First-principles data

r2SCAN predicts that RhCuGa2 [Cmme] has a density ρ of 9.46 g cm⁻³, an energy above the lowest-energy combination of other phases of -17 meV/atom, a cohesion energy of 4.23 eV atom⁻¹ and a DOS at the Fermi level of 0.11 per eV per atom. r²SCAN+rVV10 gives LiMgPdGa [F-43m] a density ρ of 5.79 g cm⁻³, an energy above the lowest-energy combination of other phases of -8 meV/atom, a cohesion energy of 3.28 eV atom⁻¹ and a DOS at the Fermi level of 0.31 per eV per atom. r²SCAN+U gives Li4Ni3V3Sb2O16 [C2/m] a density ρ of 4.75 g cm⁻³ and an energy above the lowest-energy combination of other phases of 56 meV/atom. r2SCAN gives NpNbO4 [C2/c] a density ρ of 8.19 g cm⁻³, an energy above the lowest-energy combination of other phases of -34 meV/atom and a cohesion energy of 6.97 eV atom⁻¹. r2SCAN predicts that C-type Sc2O3 has a density ρ of 3.85 g cm⁻³ and a cohesion energy of 7.17 eV atom⁻¹. In experiments on it, the density is 3.841 g/cm³ (cubic, theoretical density) and the cohesive energy is 7.07 eV per atom (heats of formation). r2SCAN predicts that Li5Bi [P-3m1] has a density ρ of 3.59 g cm⁻³, an energy above the lowest-energy combination of other phases of 20 meV/atom, a cohesion energy of 2.10 eV atom⁻¹ and a DOS at the Fermi level of 0.12 per eV per atom. r²SCAN+rVV10 predicts that Mg2ZnO3 [P-3m1] has a density ρ of 4.79 g cm⁻³, an energy above the lowest-energy combination of other phases of 26 meV/atom and a cohesion energy of 4.86 eV atom⁻¹. r2SCAN predicts that CaIr2Si [I41/amd] has a density ρ of 10.41 g cm⁻³, an energy above the lowest-energy combination of other phases of 12 meV/atom, a cohesion energy of 6.08 eV atom⁻¹ and a DOS at the Fermi level of 0.36 per eV per atom. r2SCAN predicts that RhBe16Sn7Ge8As32 [P-4] has a density ρ of 5.06 g cm⁻³, an energy above the lowest-energy combination of other phases of 44 meV/atom, a cohesion energy of 3.53 eV atom⁻¹ and a DOS at the Fermi level of 0.09 per eV per atom. r²SCAN+rVV10 gives PbTb2Te4 [Pnma] a density ρ of 7.20 g cm⁻³ and an energy above the lowest-energy combination of other phases of 37 meV/atom. r²SCAN+rVV10 predicts that ZnWN2 [P63mc] has a density ρ of 10.99 g cm⁻³, an energy above the lowest-energy combination of other phases of -5 meV/atom and a cohesion energy of 5.41 eV atom⁻¹. r²SCANh gives Mg32Si15P [Im-3m] (nonmagnetic calculation) a density ρ of 2.03 g cm⁻³. r2SCAN gives CaLaIn [P63/mmc] a density ρ of 5.05 g cm⁻³, an energy above the lowest-energy combination of other phases of -59 meV/atom, a cohesion energy of 3.37 eV atom⁻¹ and a DOS at the Fermi level of 0.15 per eV per atom. r²SCANh predicts that SrCu16Cd7Sn8S32 [I-42m] has a density ρ of 4.68 g cm⁻³ and an energy above the lowest-energy combination of other phases of 13 meV/atom. r2SCAN predicts that Y4IrCu3 [Pmm2] has a density ρ of 7.12 g cm⁻³, an energy above the lowest-energy combination of other phases of 9 meV/atom, a cohesion energy of 4.84 eV atom⁻¹ and a DOS at the Fermi level of 0.65 per eV per atom. r²SCAN+rVV10 gives In3Se2S2 [C2/m] a density ρ of 5.72 g cm⁻³, an energy above the lowest-energy combination of other phases of 32 meV/atom, a cohesion energy of 3.47 eV atom⁻¹ and a DOS at the Fermi level of 0.17 per eV per atom. r2SCAN predicts that Hf [Im-3m] has a density ρ of 13.38 g cm⁻³, an energy above the lowest-energy combination of other phases of 208 meV/atom, a cohesion energy of 6.15 eV atom⁻¹ and a DOS at the Fermi level of 1.79 per eV per atom. When it is measured, the density is 12.61 g/cm³ (bcc, 2273 K). When Hf (P63/mmc) is measured, the cohesive energy is 6.418 eV per atom (enthalpy of atomisation). r²SCAN+rVV10 predicts that B2 CuBe has a density ρ of 6.35 g cm⁻³, an energy above the lowest-energy combination of other phases of -1 meV/atom, a cohesion energy of 4.12 eV atom⁻¹ and a DOS at the Fermi level of 0.23 per eV per atom. r2SCAN gives ScTiN2 [P4/mmm] a density ρ of 4.85 g cm⁻³, a cohesion energy of 6.60 eV atom⁻¹ and a DOS at the Fermi level of 0.28 per eV per atom. r2SCAN gives LaMgGa [P-62m] a density ρ of 5.03 g cm⁻³, an energy above the lowest-energy combination of other phases of -45 meV/atom, a cohesion energy of 3.38 eV atom⁻¹ and a DOS at the Fermi level of 0.15 per eV per atom. r²SCAN+U predicts that Ba2ZnV2O8 [P21/c] has a density ρ of 4.78 g cm⁻³ and an energy above the lowest-energy combination of other phases of -6 meV/atom. r2SCAN predicts that Sc2PdAg [P4/mmm] has a density ρ of 6.69 g cm⁻³, an energy above the lowest-energy combination of other phases of 3 meV/atom, a cohesion energy of 4.34 eV atom⁻¹ and a DOS at the Fermi level of 0.71 per eV per atom. r²SCAN+rVV10 predicts that CdAl4P4Se [Cm] has a density ρ of 3.25 g cm⁻³, an energy above the lowest-energy combination of other phases of 25 meV/atom and a cohesion energy of 4.03 eV atom⁻¹. r²SCANh predicts that Ti15GeO32 [P-4m2] has a density ρ of 4.01 g cm⁻³. r2SCAN predicts that HfNi5 [F-43m] has a density ρ of 10.85 g cm⁻³, an energy above the lowest-energy combination of other phases of 19 meV/atom, a cohesion energy of 5.25 eV atom⁻¹ and a DOS at the Fermi level of 0.70 per eV per atom. optB88-vdW gives SnTe2 [P-3m1] a density ρ of 6.47 g cm⁻³, an energy above the lowest-energy combination of other phases of 79 meV/atom and a DOS at the Fermi level of 0.58 per eV per atom. r2SCAN gives KNd2NbO6 [C2/m] a density ρ of 5.67 g cm⁻³ and an energy above the lowest-energy combination of other phases of -28 meV/atom. HSEsol predicts that Be8GeSi8Sb15 [C2] has a density ρ of 4.85 g cm⁻³ and an energy above the lowest-energy combination of other phases of 54 meV/atom. r2SCAN predicts that Al5C3N [P63/mmc] has a density ρ of 3.08 g cm⁻³, an energy above the lowest-energy combination of other phases of 47 meV/atom and a cohesion energy of 5.55 eV atom⁻¹. In the lab, Al5C3N (P63mc) shows a density of 3.039 g/cm³ (X-ray density, X-ray diffraction). optB86b-vdW predicts that Na2MgSn [P63/mmc] has a density ρ of 2.86 g cm⁻³, an energy above the lowest-energy combination of other phases of -26 meV/atom and a DOS at the Fermi level of 0.03 per eV per atom. r2SCAN predicts that Mg2CuAg [P4/mmm] has a density ρ of 5.50 g cm⁻³, an energy above the lowest-energy combination of other phases of 30 meV/atom, a cohesion energy of 2.68 eV atom⁻¹ and a DOS at the Fermi level of 0.27 per eV per atom. r2SCAN predicts that HfPt5Si [P4/mmm] has a density ρ of 17.75 g cm⁻³, an energy above the lowest-energy combination of other phases of -28 meV/atom, a cohesion energy of 6.67 eV atom⁻¹ and a DOS at the Fermi level of 0.15 per eV per atom.